Computed values

According to HSE06@PBE, GaAl5PAs5 [Cm] (on the lattice of InAl5PAs5) has a calculated band gap of 2.1 eV. At the GGA-PBE level, InScO3 [C2/m, #12] (+3% biaxial (010) strain at constant perpendicular cell length) shows a calculated band gap of 2.4 eV. At the r²SCAN level, LaNi2As2 [P4/nmm] (-3.6% biaxial strain in the (001) plane) shows a calculated band gap of 0.0 eV. According to HSE06, SnGeSi14 [P-42m, #111] has a calculated band gap of 0.9 eV. According to GGA-PBE, SnSi2O6 [C2] (-0.8% biaxial strain in the (001) plane) has a calculated band gap of 3.4 eV. At the LDA level, GeNbCSn [R3m, #160] shows a calculated band gap of 0.0 eV. At the GGA-PBEsol level, SnHfO3 [Pm-3m] (at 6 GPa) shows a calculated band gap of 1.7 eV. At the HSE06 level, Sc5GaN6 [P3m1, #156] (at the lattice parameters of In5GaN6) shows a calculated band gap of 3.2 eV. According to HSE06@PBE, LiSbO2 [P3m1, #156] has a calculated band gap of 1.9 eV. According to HSEsol, SnGe2Se3 [Cm] (+3% shear strain between [001] and [010]) has a calculated band gap of 0.3 eV. At the mBJ level, Ti2ZrO6 [Immm, #71] (at the lattice parameters of Hf2ZrO6) shows a calculated band gap of 2.4 eV. At the HSE06@PBE level, CuAu-ordered AlGaAs2 shows a calculated band gap of 1.6 eV. According to GGA-PBEsol, Nb3WS8 [Cmmm] (at 6 GPa) has a calculated band gap of 0.0 eV. At the HSE06 level, KLaZrTiO6 [P2/m] (at 4.5 GPa) shows a calculated band gap of 3.6 eV. According to PBE0+D4, Na2O [P63/mmc, #194] (under 0.5 GPa) has a calculated band gap of 3.6 eV. At the GW (G0W0@PBEsol) level, Al2PAs [Pmn21] shows a calculated band gap of 2.0 eV.